Computed values

At the r2SCAN+rVV10 level, Pca2₁ ZrO2 with 6.25% Ge on the cation sites ((111) thin film under 0% biaxial strain, one quasirandom Zr30Ge2O64 supercell) shows an effective coordination number of Ge of 5.5, a mean bond length of Ge of 1.913 Å, an effective coordination number of Zr of 6.5, a mean bond length of Zr of 2.134 Å, an effective coordination number of O of 3.2 and a mean bond length of O of 2.114 Å.
According to r2SCAN+rVV10, antipolar o-ZrO2 (Pbca) with Ge substituted at 3.12% of the cation sites (zero stress, one Zr31GeO64 special quasirandom structure (SQS)) has an effective coordination number of Ge of 5.8, a mean bond length of Ge of 1.956 Å, an effective coordination number of Zr of 6.8, a mean bond length of Zr of 2.148 Å, an effective coordination number of O of 3.4 and a mean bond length of O of 2.138 Å.
At the r2SCAN+rVV10 level, tetragonal (P42/nmc) ZrO2 with Ge on 25% of the cation sites (stress-free, one quasi-random Zr24Ge8O64 cell) (remark: the tetragonal cell is distorted, and is tetragonal only on average) shows an effective coordination number of Ge of 4.5, a mean bond length of Ge of 1.824 Å, an effective coordination number of Zr of 6.3, a mean bond length of Zr of 2.130 Å, an effective coordination number of O of 2.5 and a mean bond length of O of 2.007 Å.
At the r2SCAN+rVV10 level, monoclinic (P21/c) Hf0.5Zr0.5O2 with Ge on 3.12% of the cation sites and Ti on 3.12% of the cation sites (stress-free, one quasi-random Hf15Zr15GeTiO64 cell) shows an effective coordination number of Ge of 5.6, a mean bond length of Ge of 1.927 Å, an effective coordination number of Hf of 6.7, a mean bond length of Hf of 2.126 Å, an effective coordination number of Zr of 6.6 and a mean bond length of Zr of 2.132 Å.